- InGaZnO$_{4}$ quenched into the amorphous state at 3 K ps⁻¹, O atom (neighbours Ga at 1.83 Å (which has 4 O), In at 2.15 Å (3 O), In at 2.21 Å (6 O); 3.85 Å from the defect) at an O vacancy holding one H (charge -1; as H on metal; the missing O was bonded to 1 Ga and 3 Zn; nearest metals Zn at 2.0 Å, Ga at 2.0 Å, In at 2.1 Å, Zn at 2.8 Å and Ga at 2.9 Å): LAK ΔSCF on r2SCAN geometries (remark: not checked against measurements; a learned potential made the glass; metals trap two of the electrons, and in HSE06 such forms are almost never as stable as charge +1; without the cell's charged background, about 0.2 eV higher per unit of positive charge) E$_{B}$(O 1s) − ⟨E$_{B}$(O 1s, defect-free film)⟩ -0.48 eV
- Si, Hf interstitial, charge 0, spin 1, about C3v symmetry, nucleus: Si with 4 Si at 2.33 to 2.35 Å, 4.54 Å from the atom with the most spin, mean of 6 alike: HSE (remark: the ground state is unsure; sensitive to the k-mesh) net spin within the atom's Voronoi cell 0.010 electrons, site-projected net spin of s character (PAW sphere) 0.002 electrons, d contribution to the site's PAW-sphere spin magnetisation 0.001 electrons